With LAK on r2SCAN geometries, we obtain for a Ga atom (bonded to 4 O; 2.67 Å from the defect) at interstitial H (charge -1; as a hydroxyl; nearest metals Ga at 2.4 Å, Zn at 2.5 Å, Ga at 2.7 Å, In at 2.9 Å and Zn at 3.0 Å) in amorphous InGaZnO4 with a low mass density of 5.53 g cm⁻³ (remark: such values missed their lab check; a learned potential made the glass; metals trap two of the electrons, and in HSE06 such forms are almost never as stable as charge +1; includes a lasting rearrangement of the glass) a ⁷¹Ga quadrupolar coupling constant C_Q of -16.4 MHz.
Calculations on a Ga atom (bonded to 4 O; 3.74 Å from the defect) at an O vacancy (charge 0; the missing O was bonded to 2 In and 2 Zn; nearest metals Zn at 1.7 Å, In at 2.2 Å, In at 2.6 Å, Zn at 3.0 Å and Ga at 3.1 Å) in amorphous InGaZnO_x (In/Ga/Zn molar ratio 1/1/2) with HSE06 on r2SCAN geometries (remark: such values missed their lab check; a learned potential made the glass) yield a ⁷¹Ga quadrupolar coupling constant C_Q of 22.5 MHz.
With DFT (r2SCAN), we obtain for a Ga atom (bonded to 5 O; to 4 O without the defect; 4.00 Å from the defect) at an O vacancy holding one H (charge -1; as H on metal; the missing O was bonded to 2 In and 1 Ga; nearest metals Ga at 1.6 Å, In at 1.9 Å, In at 2.3 Å, In at 3.2 Å and Zn at 3.3 Å) in amorphous InGaZnO_x (In/Ga/Zn molar ratio 1/2/1) (remark: such values missed their lab check; a learned potential made the glass; metals trap two of the electrons, and in HSE06 such forms are almost never as stable as charge +1) a ⁷¹Ga quadrupolar coupling constant C_Q of -10.2 MHz and a η (EFG) of 0.69.
With r2SCAN with semicore states, we obtain for a Ga atom (bonded to 4 O at 1.82 to 1.90 Å) in amorphous Ga2O3 (sample 2, generated by quenching, no defect introduced) (remark: such values missed their lab check; a learned potential made the glass; the sign means little, as η is near 1) a ⁷¹Ga quadrupolar coupling constant C_Q of -9.3 MHz.
Calculations on a Ga atom (bonded to 5 O; 3.94 Å from the defect) at interstitial H (charge -1; as H on metal; nearest metals Ga at 1.7 Å, Ga at 1.8 Å, Ga at 2.3 Å, Ga at 2.8 Å and In at 3.3 Å) in amorphous indium-gallium oxide (1:5 In:Ga) with HSE06 on r2SCAN geometries (remark: such values missed their lab check; a learned potential made the glass; usually not the lowest form at this charge) yield a ⁷¹Ga quadrupolar coupling constant C_Q of 17.3 MHz.
With HSE06 on r2SCAN geometries, we obtain for a Ga atom (bonded to 5 O at 1.90 to 2.16 Å) in amorphous InGaZnO_x (In/Ga/Zn molar ratio 3/1/2) (sample 2, generated by quenching, no defect introduced) (remark: such values missed their lab check; a learned potential made the glass) a ⁷¹Ga quadrupolar coupling constant C_Q of -14.0 MHz.
Calculations on a Ga atom (bonded to 5 O; to 4 O without the defect; 3.85 Å from the defect) at interstitial H (charge +1; as a hydroxyl; nearest metals Ga at 2.3 Å, In at 2.4 Å, Ga at 2.5 Å, Ga at 2.8 Å and In at 3.0 Å) in amorphous In-Ga-Zn oxide (In:Ga:Zn = 2:1:1) with HSE06 on r2SCAN geometries (remark: such values missed their lab check; a learned potential made the glass) yield a ⁷¹Ga quadrupolar coupling constant C_Q of -29.4 MHz.
With LAK on r2SCAN geometries, we obtain for a Ga atom (bonded to 4 O; 3.38 Å from the defect) at interstitial H (charge -1; as a hydroxyl; nearest metals Ga at 2.3 Å, Zn at 2.5 Å, Ga at 2.8 Å, Zn at 2.8 Å and Ga at 2.9 Å) in amorphous In-Ga-Zn oxide (In:Ga:Zn = 1:3:2) (remark: such values missed their lab check; a learned potential made the glass; metals trap two of the electrons, and in HSE06 such forms are almost never as stable as charge +1) a ⁷¹Ga quadrupolar coupling constant C_Q of 25.2 MHz.